{"formula": "Bi2FeO(SeO3)2Cl3", "sg": "P2_1/m", "xc": "r²SCAN+U+rVV10", "B/G ratio": 1.97, "compressional wave velocity [km s⁻¹]": 3.79, "v_t [km s⁻¹]": 2.08, "Debye-averaged speed of sound [km s⁻¹]": 2.32, "Debye characteristic temperature [K]": 271, "minimum lattice thermal conductivity [W/m·K]": 0.68}
{"formula": "CsPrS2", "sg": "P6_3/mmc", "xc": "r²SCAN+rVV10", "B/G ratio": 1.76, "compressional wave velocity [km s⁻¹]": 4.11, "v_t [km s⁻¹]": 2.33, "Debye-averaged speed of sound [km s⁻¹]": 2.60, "Debye characteristic temperature [K]": 245, "minimum lattice thermal conductivity [W/m·K]": 0.49}
{"formula": "TiPdCuGa", "sg": "F-43m", "xc": "r2SCAN meta-GGA", "remark": "metallic, and in good metals electrons carry most of the heat", "B/G ratio": 5.22, "compressional wave velocity [km s⁻¹]": 4.92, "v_t [km s⁻¹]": 1.92, "Debye-averaged speed of sound [km s⁻¹]": 2.18, "Debye characteristic temperature [K]": 268, "minimum lattice thermal conductivity [W/m·K]": 0.83}
{"formula": "UIrGe", "sg": "Pnma", "xc": "r2SCAN meta-GGA", "remark": "metallic, and in good metals electrons carry most of the heat", "B/G ratio": 2.88, "compressional wave velocity [km s⁻¹]": 3.93, "v_t [km s⁻¹]": 1.92, "Debye-averaged speed of sound [km s⁻¹]": 2.15, "Debye characteristic temperature [K]": 240, "minimum lattice thermal conductivity [W/m·K]": 0.61}
{"formula": "BaMg2Au2Sn2", "sg": "R-3m", "xc": "r2SCAN meta-GGA", "remark": "metallic, and in good metals electrons carry most of the heat", "B/G ratio": 2.12, "compressional wave velocity [km s⁻¹]": 3.38, "v_t [km s⁻¹]": 1.82, "Debye-averaged speed of sound [km s⁻¹]": 2.03, "Debye characteristic temperature [K]": 206, "minimum lattice thermal conductivity [W/m·K]": 0.46}
{"formula": "NaEuAsS4", "sg": "Ama2", "xc": "r2SCAN meta-GGA", "B/G ratio": 1.87, "compressional wave velocity [km s⁻¹]": 3.87, "v_t [km s⁻¹]": 2.16, "Debye-averaged speed of sound [km s⁻¹]": 2.40, "Debye characteristic temperature [K]": 248, "minimum lattice thermal conductivity [W/m·K]": 0.55}
{"formula": "V2RuRh3", "sg": "P2/m", "xc": "r2SCAN meta-GGA", "remark": "metallic, and in good metals electrons carry most of the heat", "B/G ratio": 2.05, "compressional wave velocity [km s⁻¹]": 6.40, "v_t [km s⁻¹]": 3.48, "Debye-averaged speed of sound [km s⁻¹]": 3.89, "Debye characteristic temperature [K]": 486, "minimum lattice thermal conductivity [W/m·K]": 1.3}
{"formula": "Eu2Si", "sg": "Pnma", "xc": "r2SCAN meta-GGA", "B/G ratio": 2.06, "compressional wave velocity [km s⁻¹]": 2.95, "v_t [km s⁻¹]": 1.60, "Debye-averaged speed of sound [km s⁻¹]": 1.78, "Debye characteristic temperature [K]": 173, "minimum lattice thermal conductivity [W/m·K]": 0.36}
{"formula": "Ti2PtCu2AuZn2", "sg": "P-4m2", "xc": "r2SCAN meta-GGA", "remark": "metallic, and in good metals electrons carry most of the heat", "B/G ratio": 4.93, "compressional wave velocity [km s⁻¹]": 4.35, "v_t [km s⁻¹]": 1.74, "Debye-averaged speed of sound [km s⁻¹]": 1.97, "Debye characteristic temperature [K]": 241, "minimum lattice thermal conductivity [W/m·K]": 0.74}
{"formula": "Ni5ZnSb", "sg": "P4/mmm", "xc": "r2SCAN meta-GGA", "remark": "metallic, and in good metals electrons carry most of the heat", "B/G ratio": 2.50, "compressional wave velocity [km s⁻¹]": 5.32, "v_t [km s⁻¹]": 2.72, "Debye-averaged speed of sound [km s⁻¹]": 3.04, "Debye characteristic temperature [K]": 387, "minimum lattice thermal conductivity [W/m·K]": 1.1}
{"formula": "BaLa4Mg5", "sg": "P4/mmm", "xc": "r2SCAN meta-GGA", "remark": "metallic, and in good metals electrons carry most of the heat", "B/G ratio": 1.64, "compressional wave velocity [km s⁻¹]": 3.59, "v_t [km s⁻¹]": 2.08, "Debye-averaged speed of sound [km s⁻¹]": 2.31, "Debye characteristic temperature [K]": 214, "minimum lattice thermal conductivity [W/m·K]": 0.42}
{"formula": "TiZnSn", "sg": "Amm2", "xc": "r2SCAN meta-GGA", "remark": "metallic, and in good metals electrons carry most of the heat", "B/G ratio": 1.93, "compressional wave velocity [km s⁻¹]": 4.86, "v_t [km s⁻¹]": 2.69, "Debye-averaged speed of sound [km s⁻¹]": 3.00, "Debye characteristic temperature [K]": 343, "minimum lattice thermal conductivity [W/m·K]": 0.84}
{"formula": "C6H8Na2O11S2", "sg": "P-1", "xc": "r²SCAN+rVV10", "B/G ratio": 2.12, "compressional wave velocity [km s⁻¹]": 4.54, "v_t [km s⁻¹]": 2.44, "Debye-averaged speed of sound [km s⁻¹]": 2.73, "Debye characteristic temperature [K]": 382, "minimum lattice thermal conductivity [W/m·K]": 1.2}
{"formula": "MgScAlS4", "sg": "Imma", "xc": "r2SCAN meta-GGA", "B/G ratio": 2.04, "compressional wave velocity [km s⁻¹]": 7.27, "v_t [km s⁻¹]": 3.96, "Debye-averaged speed of sound [km s⁻¹]": 4.42, "Debye characteristic temperature [K]": 485, "minimum lattice thermal conductivity [W/m·K]": 1.1}
{"formula": "Mg4IrZn", "sg": "I4/mcm", "xc": "r2SCAN meta-GGA", "remark": "metallic, and in good metals electrons carry most of the heat", "B/G ratio": 2.77, "compressional wave velocity [km s⁻¹]": 4.33, "v_t [km s⁻¹]": 2.14, "Debye-averaged speed of sound [km s⁻¹]": 2.40, "Debye characteristic temperature [K]": 267, "minimum lattice thermal conductivity [W/m·K]": 0.67}
{"formula": "Zr2Zn16In", "sg": "R3m", "xc": "r2SCAN meta-GGA", "remark": "metallic, and in good metals electrons carry most of the heat", "B/G ratio": 1.63, "compressional wave velocity [km s⁻¹]": 4.99, "v_t [km s⁻¹]": 2.90, "Debye-averaged speed of sound [km s⁻¹]": 3.22, "Debye characteristic temperature [K]": 387, "minimum lattice thermal conductivity [W/m·K]": 0.98}